Calculated properties

O interstitial in amorphous In-Ga-O (In:Ga = 2:1), incorporated as peroxide when the defect charge is 0, one O forming bonds of 2.15 and 2.15 Å to In, the other of 1.93 Å to Ga and 2.30 Å to In, Fermi level at the CB minimum, chemical potential set by ½O$_2$ by DD-PBE0 (remark: a learned potential made the glass; not checked against measurements, and a related check on crystals missed; a single hole may be bound too weakly; one site in one model) → formation energy (charge -1) 0.88 eV
InGaZnO$_4$ in a low-density amorphous state at 5.53 g/cm³, Zn atom (bonded to 4 O; 3.62 Å from the defect) at an O vacancy (charge 0; the missing O was bonded to 2 In and 1 Ga; nearest metals Ga at 1.2 Å, In at 1.8 Å, In at 2.6 Å, Ga at 3.3 Å and Zn at 3.6 Å) by r²SCAN (remark: such values missed their lab check; a learned potential made the glass) → quadrupole coupling C_Q of ⁶⁷Zn 20.0 MHz, field-gradient asymmetry η 0.62
amorphous gallium zinc oxide with an atomic Ga:Zn ratio of 1:5, Zn atom (neighbours O at 1.93, 1.93 and 1.99 Å; nearest metal Zn at 2.53 Å; 2.21 Å from the defect) at an O vacancy (charge +1; the missing O was bonded to 5 Zn; nearest metals Zn at 2.2 Å, Zn at 2.2 Å, Zn at 2.3 Å, Zn at 2.4 Å and Zn at 2.7 Å) by r²SCAN (remark: not checked against measurements; a learned potential made the glass; it may ionize in a larger cell; the isotropic part lacks core polarization; this form is never the stable one in HSE06) → isotropic ⁶⁷Zn hyperfine coupling 128 MHz, principal ⁶⁷Zn hyperfine value (smallest in size) 118 MHz, principal ⁶⁷Zn hyperfine value (middle in size) 122 MHz, principal ⁶⁷Zn hyperfine value (largest in size) 144 MHz
the reactant complex of the gas-phase insertion ScBr3 + SiCl2 → Sc(SiBrCl2)Br2, singlet by PW6B95-D3(BJ)//ωB97X-D3(BJ) (remark: not checked against measurements) → enthalpy at 298 K relative to the separated reactants -126.9 kJ/mol